At the LDA level, monoclinic SnGe5 (C2/m) shows a volume of 23.6 Å3/atom.
According to PET-OMAD-S (machine-learned potential), Cu3Au-type Pd3Sn has a longitudinal sound speed in the polycrystalline material of 4.678 km/s, a transverse acoustic velocity v_T in polycrystalline form of 2.340 km/s and a Debye temperature from elastic wave velocities of 312.3 K.
According to PBE, Hf2WMo2C5 (R-3m) has a density of states within about 0.2 eV of the Fermi energy of 0.414 states/eV per atom.
According to r2SCAN, monoclinic Ta6C5 (C2/m) has a density of states within about 0.4 eV of the Fermi energy of 0.307 states/eV per atom.
According to LDA, orthorhombic LiFeH4 (Cmmm) has a volume of 6.8 Å3/atom.
At the r2SCAN level, tetragonal CaMgH4 (P4/mmm) shows a volume of 10.8 Å3/atom.
At the LDA level, spinel cadmium chromium selenide (Fd-3m) shows a maximum spin magnetic moment on a single atom of 3.188 μB.
According to PET-OMat-S+D3(BJ) (machine-learned potential), orthorhombic SbB6N7 (Fmm2) (remark: without LO-TO splitting) has a highest optical phonon frequency at Γ of 1463 cm-1.
According to r2SCAN+rVV10, α-platinum dioxide (P-3m1) (remark: without LO-TO splitting) has a highest optical phonon frequency at Γ of 573 cm-1. As measured, it has a highest zone-centre phonon of 560 cm⁻¹ (α, Eg, highest of Raman-active modes only, Raman scattering).
At the PBEsol level, monoclinic LaCuS2 (P21/c) (+1% uniaxial strain along [010]) shows a reciprocal of the direction-averaged inverse hole effective mass of 0.449 m_e, a strain energy of 0.682 meV atom⁻¹ and a stress along the uniaxial loading direction (positive for tension) of 1.148 GPa.
According to GFN1-xTB (tight binding), hexagonal diamond silicon (P63/mmc) has a G_VRH of 44.56 GPa, a Young's modulus E in the Hill approximation of 113.3 GPa, an elastic tensor component C11 of 150.3 GPa, an elastic tensor component C12 of 54.04 GPa, an elastic tensor component C13 of 41.55 GPa and an elastic tensor component C33 of 170.9 GPa. Experiment gives Si (Fd-3m) a shear modulus of 66.6 GPa (isotropic aggregate from single-crystal data) and a Young's modulus of 162 GPa.
At the MACE-MPA-0 (machine-learned potential) level, AuAlTeSe (P4/nmm) (remark: without LO-TO splitting) shows a highest optical phonon frequency at Γ of 270 cm-1.
According to HSE06, a two-dimensional structure of lead selenide (PbSe) (-1% uniaxial strain in its plane, at right angles to a shortest lattice vector) has a theoretical band gap E_g of 1.56 eV.
According to PBE, trigonal IrRhCo2 (P3m1) (remark: doubtful: the average over energy may be far from the value at the Fermi level itself, and can even change the other way) has a density of states within about 0.2 eV of the Fermi energy of 1.053 states/eV per atom.
At the PBE+D3(BJ) level, orthorhombic AuAlSe2 (Pmn21) shows a cell length a of 3.927 Å, a b-axis length of 10.82 Å, a c lattice constant of 4.381 Å, a theoretical density of 6.811 g/cm³, an average nearest-neighbor distance of 2.451 Å and a min. Se–1NN distance of 2.375 Å.
According to r2SCAN, MoWN2 (P-6) has a volume of 10.9 Å3/atom.
At the PBE level, trigonal HfSi5C3Ge3 (P3m1) (remark: doubtful: it includes the strain energy of another functional's geometry) shows a ΔE_f of 0.10 eV per atom.
According to PET-OMat-S (machine-learned potential), tetragonal TaVS8 (P422) has a bulk modulus of 66 GPa.
At the MACE-MPA-0 (machine-learned potential) level, hexagonal Zr3Ta2Si3 (P63/mcm) shows a softest optical mode frequency at q = 0 (negative if unstable) of 76.33 cm-1.
According to rVV10, hexagonal ScB3N4 (P-6m2) has a density of states within about 0.2 eV of the Fermi energy of 0.265 states/eV per atom.
According to PET-OMat-S (machine-learned potential), Cr2NbMoN4 (P3m1) has a volume of 9.5 Å3/atom.
At the PBE level, Ag2CuAl (I-4m2) shows a volume of 15.6 Å3/atom.
According to PBE, tetragonal FeCo2Pd (P4mm) (+1.2% biaxial strain in the (110) plane) has a net spin moment of 1.63 μ_B/atom.
At the r2SCAN level, trigonal Zr2TiS6 (P-3m1) (remark: doubtful: it includes the strain energy of another functional's geometry) shows a ΔE_f of -1.36 eV per atom.
At the GFN1-xTB (tight binding) level, Sn3Si (R3m) shows a volume of 30.7 Å3/atom.
According to r2SCAN, rhombohedral YLuSbBi (R3m) (on the lattice of YLuAsBi) has a density of states within about 0.2 eV of the Fermi energy of 0.127 states/eV per atom.
According to PBE+D3(BJ), tetragonal KLiHI (P4mm) (+3% biaxial strain in the (100) plane, other dimensions held) has a theoretical band gap E_g of 3.75 eV.
At the r2SCAN+rVV10 level, tetragonal SnSiC2 (P-4m2) shows a ΔE_f of 0.27 eV per atom.
At the PBEsol level, cubic LaSnAlTiO6 (F-43m) (-2.4% uniaxial strain along [001]) shows a volume of 11.2 Å3/atom.
According to PET-OMAD-S (machine-learned potential), tetragonal HgZnSiS4 (I-4) has a G_VRH of 20.23 GPa, a Young's modulus E in the Hill approximation of 51.75 GPa, an elastic tensor component C11 of 56.43 GPa, an elastic tensor component C12 of 23.09 GPa, an elastic tensor component C13 of 34.47 GPa and an elastic tensor component C33 of 57.20 GPa.
According to PBE+D3(BJ), triclinic In4P3Cl3 (P-1) (+1% biaxial strain in the (001) plane) has a volume of 24.9 Å3/atom.
According to PBEsol, fcc copper has a density of states within about 0.2 eV of the Fermi energy of 0.297 states/eV per atom, a ⟨v_F⟩ of 10.96 10⁵ m/s, a G_VRH of 58.58 GPa, a Young's modulus E in the Hill approximation of 157.1 GPa, an elastic tensor component C11 of 204.4 GPa and an elastic tensor component C44 of 91.71 GPa. Experimentally, Cu (Fm-3m) has a shear modulus of 45 GPa (291 K), a Young's modulus of 117 GPa (fcc), a C11 of 168.4 GPa (fcc) and a C44 of 75 GPa (from elastic measurements).